Calculated properties

| Compound | Space group | System | Theory | Remark | Result |
|---|---|---|---|---|---|
| Cs5F4I | C2/m | - | AM05 | - | volume 34 Å³ per atom |
| Hf2NbV5S12 | P1 | - | LDA | - | theoretical band-gap energy 0.4 eV |
| Ag2AlGaS2Te2 | P1 | - | r²SCAN | - | average distance from Ga to its 2 nearest neighbors 2.323 Å |
| Li2BaGeSe2S2 | Fmm2 | on the lattice of Li2PbGeSe2S2 | PET-OMAD-S (machine-learned potential) | without LO-TO splitting | highest phonon wavenumber at q = 0 (without LO–TO splitting) 392 cm-1 |
| Co3Ga2Ge | Cmmm | +1.2% shear strain between [100] and [001] | r²SCAN | without LO-TO splitting | highest phonon wavenumber at q = 0 (without LO–TO splitting) 266 cm-1 |
| SnPt3O8 | C2/m | - | r²SCAN | - | average distance from Pt to its 6 nearest neighbors 2.018 Å; average distance from Sn to its 6 nearest neighbors 2.049 Å |
| SeOCl2 | P21/m | - | r2SCAN+rVV10 | - | volume 24 Å³ per atom |
| Ta2AsPO10 | P-4m2 | - | r²SCAN | - | mean electronic dielectric constant ε_∞ 3.846; orientationally averaged refractive index in the long-wavelength limit 1.961; n_e − n_o 0.048 |
| BaVNiAs2 | I-4m2 | - | SevenNet-0 (machine-learned potential) | - | lowest zone-centre optic mode frequency (negative when imaginary) 69.57 cm-1 |
| ZrSc2Pt3Pd3In3 | Imm2 | - | r²SCAN | - | formation enthalpy -1.0 eV/atom |
| Rb2HfBr4I2 | C2/m | +1.2% uniaxial strain along [010] | r²SCAN | - | total (electronic + ionic) dielectric constant 7 |
| L12 Ni3Fe | Pm-3m | -3% uniaxial strain along [110], other dimensions held | PBEsol | without LO-TO splitting | highest phonon wavenumber at q = 0 (without LO–TO splitting) 321 cm-1 |